Simulation summary

Q: What does LAK give for the (100) surface of Rb5Cl4I (C2/m) (6.8 Å film)?
A: The electron affinity is 1.5 eV.

Task: estimate the r²SCAN-L result for Pd$_4$Mo$_4$VTi$_3$ (I4mm).
Answer: mean atomic volume 15 Å^3/atom

Q: What does r²SCAN give for MgLi2SiS4 (I-42m)?
A: The elastic constant C$_{33}$ is 56.31 GPa, the elastic constant C$_{44}$ is 25.70 GPa, the VRH Poisson's ratio is 0.302, the polycrystalline longitudinal sound velocity is 6.105 km s⁻¹, the aggregate shear-wave velocity V$_S$ is 3.253 km s⁻¹ and the θ$_D$ from the mean sound velocity is 398.0 K.

Task: estimate the r²SCAN result for I$_{Te}$ (next to 1 Ag and 3 Pt) in Ag$_3$Pt$_3$Te$_8$ (R$\bar{3}$m) (1 out of 16).
Answer: D(E) averaged from about 0.4 eV below to about 0.4 eV above E$_F$ 0.539 states/eV per atom